Task: estimate the rev-vdW-DF2 result for Ru(CH3C(O)CC(CH3)O)(acac)(CO)2 adsorbed on Ru/Si-terminated CsCl-type RuSi(110) (acac: acetylacetonate).
Answer: q_ads (Bader) -2.37 e, work-function difference between the surface with and without the adsorbate, one adsorbate per 1.7 nm² -0.92 eV and highest unscaled harmonic adsorbate frequency ω_max 3100 1/cm

Q: What does rev-vdW-DF2 give for Ti(HN(CH3)2)(N(CH3)2)N adsorbed on N/Ti-terminated TiN(100)?
A: The q_ads (Bader) is -0.16 e, the work-function difference between the surface with and without the adsorbate, one adsorbate per 1.07 nm² is -0.67 eV and the highest unscaled harmonic adsorbate frequency ω_max is 3158 1/cm.

Q: What does r2SCAN+rVV10 give for adsorbed NH3 on clean MgO(100) (molecular adsorption, coverage 0.71 nm⁻²)?
A: The adsorbate net charge from Bader analysis is 0.00 e and the vacuum-level change caused by the adsorbate is -0.49 eV.

Q: What does rev-vdW-DF2 give for CCH2CHC on O/Ir(211) at an O precoverage of 3.7 atoms/nm² (in-plane cell area 1.09 nm²)?
A: The q_ads (Bader) is -0.52 e, the ΔΦ_ads is -0.50 eV and the highest unscaled harmonic adsorbate frequency ω_max is 3048 1/cm.

Task: estimate the rev-vdW-DF2 result for Al(CH3)3F adsorbed on the Al-terminated RuAl(100) surface pre-covered by 16.7 F nm⁻² (in-plane cell area 1.07 nm²) (remark: the surface itself rearranges; an adsorbed state may be short-lived; the search may have missed a lower arrangement of the layer).
Answer: q_ads (Bader) -0.52 e, ΔΦ_ads -0.04 eV and highest unscaled harmonic adsorbate frequency ω_max 3026 1/cm

Task: estimate the rev-vdW-DF2 result for H2 on Cl/Rh(111) at an Cl precoverage of 7.0 atoms/nm² (in-plane cell area 1.01 nm²).
Answer: q_ads (Bader) 0.00 e, ΔΦ_ads 0.09 eV and highest unscaled harmonic adsorbate frequency ω_max 4285 1/cm

Q: What does rev-vdW-DF2 give for adsorbed SiClF on Si-terminated tetragonal WSi2(112)?
A: The q_ads (Bader) is -0.06 e, the work-function difference between the surface with and without the adsorbate, one adsorbate per 1.24 nm² is 0.31 eV and the highest unscaled harmonic adsorbate frequency ω_max is 815 1/cm.

Q: What does rev-vdW-DF2 give for CH2C(O)CC(C)O* on Mo(321)?
A: The q_ads (Bader) is -2.97 e, the work-function difference between the surface with and without the adsorbate, one adsorbate per 1.11 nm² is 0.14 eV and the highest unscaled harmonic adsorbate frequency ω_max is 3010 1/cm.